Calculated properties

In$_4$Sc$_3$Y$_2$ (space group Pnma, orthorhombic); r2SCAN; per-atom electron population of the occupied In(5p) states 2.6; band center ε_5p − E$_F$ of occupied In states -1.60 eV
NiTaCsS$_3$ (space group P2$_1$/m, monoclinic); r2SCAN; main component V$_{zz}$ of the EFG tensor at Cs -12.2 ×10²¹ V/m²; Cs quadrupolar asymmetry parameter η$_Q$ 0.32; magnitude of the Cs quadrupole coupling constant 1.01 MHz; highest Cs NQR frequency 0.215 MHz; main component V$_{zz}$ of the EFG tensor at Ni 2.32 ×10²¹ V/m²; Ni quadrupolar asymmetry parameter η$_Q$ 0.51
UEr$_2$Ca$_3$N$_6$ (space group C2/m, monoclinic); r²SCAN shifted to the HSE06 gap (remark: 4f levels left out); direct optical absorption onset E$_{onset}$ at 1 μm⁻¹ 2.83 eV; computed onset energy in excess of the band gap E$_g$ 0.07 eV; direct optical absorption onset E$_{onset}$ at 10 μm⁻¹ 3.01 eV; linear absorption coefficient (direct transitions, 589 nm) 0.00 per μm; η$_{max}$ of an ideal 0.5 μm thick solar cell (direct transitions only) 6.4 %
Ta$_4$PdS$_8$ (space group P6$_3$/mmc, hexagonal); HSE06; computed VBM–CBM gap 0.00 eV
Ti3PdN (space group Cmcm); r2SCAN; volume-normalized absorption cross section of a small nanosphere in water (400–700 nm) 17 μm²/μm³; volume-normalized absorption cross section of a small nanosphere in water (700–1350 nm) 4.8 μm²/μm³
Li3TlZn4F12 (space group Im-3); r2SCAN; main component V$_{zz}$ of the EFG tensor at Li 0.29 ×10²¹ V/m²; Li quadrupolar asymmetry parameter η$_Q$ 0.11; magnitude of the Li quadrupole coupling constant 0.279 MHz; highest Li NQR frequency 0.140 MHz; main component V$_{zz}$ of the EFG tensor at Tl 0.00 ×10²¹ V/m²; main component V$_{zz}$ of the EFG tensor at Zn 1.58 ×10²¹ V/m²
PdZrHf (space group I4mm, tetragonal); r2SCAN; imaginary dielectric function ε$_2$ (interband only) at 0.5 eV 29; imaginary dielectric function ε$_2$ (interband only) at 0.75 eV 35; imaginary dielectric function ε$_2$ (interband only) at 1 eV 36; imaginary dielectric function ε$_2$ (interband only) at 1.25 eV 28; imaginary dielectric function ε$_2$ (interband only) at 1.5 eV 26; imaginary dielectric function ε$_2$ (interband only) at 2 eV 31
hexagonal Mn5Si3 (space group P63/mcm); r2SCAN; imaginary dielectric function ε$_2$ (interband only) at 3 eV 12; imaginary dielectric function ε$_2$ (interband only) at 5 eV 7.9
TaTi$_3$N (space group Pm$\bar{3}$m, cubic); r2SCAN; real part of the dielectric function at 633 nm -0.45; imaginary permittivity ε″ at 633 nm 23
Pd$_4$RhFe$_4$ (space group I4/mmm, tetragonal); r2SCAN; imaginary dielectric function ε$_2$ (interband only) at 3 eV 14; imaginary dielectric function ε$_2$ (interband only) at 5 eV 5.7
RbLiSnAs2 (space group C2/m); r²SCAN+rVV10; electron effective mass for density of states calculations 0.16 mₑ; conduction band effective density of states N$_c$ at room temperature 1.5e+18 per cm³; ΔE to next CB 0.95 eV; hole effective mass 0.91 mₑ; m$_h$* (DOS) 2.7 mₑ; valence band effective density of states N$_v$ at room temperature 1.1e+20 per cm³
Sn$_4$PdRh$_3$La$_2$ (space group P$\bar{4}$m2, tetragonal); r2SCAN; La 5d projected DOS at the Fermi level (states/eV per La atom) 0.80; La 4f projected DOS at the Fermi level (states/eV per La atom) 0.090; Rh 4d projected DOS at the Fermi level (states/eV per Rh atom) 0.67; Pd 4d projected DOS at the Fermi level (states/eV per Pd atom) 0.35; Sn 5s projected DOS at the Fermi level (states/eV per Sn atom) 0.047; Sn 5p projected DOS at the Fermi level (states/eV per Sn atom) 0.48
ordered CuGa$_{0.5}$Al$_{0.5}$SeS (space group C2, monoclinic); r²SCAN + SOC; spin-splitting energy ΔE (VB) 1 meV; valence-band spin-splitting strength α$_v$ 0.09 eV Å; SOC-induced conduction-band spin splitting 0.00 meV; conduction-band spin-splitting coefficient α 0.07 eV Å
Ge3SiTe4 (space group Pmn21); r2SCAN; bandgap (r2SCAN, SOC not included) 0.23 eV
HfZrSb (space group I4/mmm); r2SCAN; plasma frequency ω$_p$ 3.93 eV; root-mean-square Fermi velocity 4.84 ×10⁵ m/s; ρ$_{0λ}$ product 16.1 ×10⁻¹⁶ Ω m²; smallest principal plasma frequency 2.96 eV; largest principal plasma frequency 4.34 eV; ρλ product along the best axis 13.6 ×10⁻¹⁶ Ω m²
CeCs$_2$Br$_4$Cl$_2$ (space group C2/m, monoclinic); HSE06; computed VBM–CBM gap 2.60 eV
BaMg4Au2 (space group P42/mnm); r2SCAN; formation energy per atom -0.52 eV/atom
Ba$_2$CoO$_6$H$_6$ (space group P2$_1$/c, monoclinic); r²SCAN+U; main component V$_{zz}$ of the EFG tensor at Ba 5.77 ×10²¹ V/m²; Ba quadrupolar asymmetry parameter η$_Q$ 0.57; magnitude of the Ba quadrupole coupling constant 32.9 MHz; highest Ba NQR frequency 17.3 MHz; main component V$_{zz}$ of the EFG tensor at Co 10.1 ×10²¹ V/m²; Co quadrupolar asymmetry parameter η$_Q$ 0.16
NiNbSb (space group Pnma, orthorhombic); r2SCAN; volume-normalized absorption cross section of a small nanosphere in water (400–700 nm) 12 μm²/μm³; volume-normalized absorption cross section of a small nanosphere in water (700–1350 nm) 4.8 μm²/μm³
B2 ThSe; r2SCAN; plasma frequency ω$_p$ 4.93 eV; root-mean-square Fermi velocity 7.54 ×10⁵ m/s; ρ$_{0λ}$ product 15.7 ×10⁻¹⁶ Ω m²
MgAg5 (space group Amm2); r2SCAN; nearest-neighbour spacing d(Ag–Ag) 2.89 Å; NN Mg–Ag separation 2.89 Å
Li2Tl3InI6 (space group C2/m); r²SCAN+rVV10; average Li Bader charge 0.92 e; average Tl Bader charge 0.58 e; average In Bader charge 0.62 e; average I Bader charge -0.70 e
SmOs₂B₂ (space group Fddd); r2SCAN; average Sm Bader charge 1.67 e; average Os Bader charge -0.58 e; average B Bader charge -0.25 e
TiNa$_2$Te$_3$O$_{12}$ (space group C2/m, monoclinic); HSE06; computed smallest direct gap 3.69 eV; computed band-gap energy (incl. SOC) 3.27 eV; computed direct gap E$_g$,dir with spin-orbit coupling included 3.70 eV
Pt$_2$Pd$_4$B (space group Fddd, orthorhombic); r2SCAN; intensity reflection coefficient at 450 nm 58 %; intensity reflection coefficient at 550 nm 63 %; intensity reflection coefficient at 633 nm 66 %; intensity reflection coefficient at 650 nm 67 %
AlB2-type MnB$_2$; r2SCAN; average QTAIM atomic volume of Mn 8.4 Å3; average QTAIM atomic volume of B 7.6 Å3
K$_3$C$_2$O$_6$ (space group Pnnm, orthorhombic); HSE06; computed VBM–CBM gap 0.00 eV
RuCaGe$_2$ (space group P2$_1$/m, monoclinic); r2SCAN; volume 19.8 Å³/atom
Mg8Pd2Zn (space group C2/m); r2SCAN; single-crystal elastic constant C11 69.7 GPa; single-crystal elastic constant C12 31.1 GPa; single-crystal elastic constant C13 37.9 GPa; single-crystal elastic constant C22 106 GPa; single-crystal elastic constant C23 49.3 GPa; single-crystal elastic constant C33 91.8 GPa
C$_{32}$H$_{24}$N$_2$O$_8$Rh$_2$ (space group C2/m, monoclinic); r²SCAN+rVV10; average QTAIM atomic volume of N 11.9 Å3; average QTAIM atomic volume of H 6.7 Å3; average QTAIM atomic volume of Rh 12.9 Å3; average QTAIM atomic volume of C 10.8 Å3; average QTAIM atomic volume of O 14.9 Å3
Y2Ni2Cu3 (space group C2/m); r2SCAN; width of the photon-energy range with hyperbolic dispersion 0.00 eV; mean ε2 over 800–2500 nm (interband only, no Drude term) 42
TaCuSe$_3$ (space group Pnma, orthorhombic); HSE06; computed smallest direct gap 0.80 eV; computed band-gap energy (incl. SOC) 0.70 eV; computed direct gap E$_g$,dir with spin-orbit coupling included 0.72 eV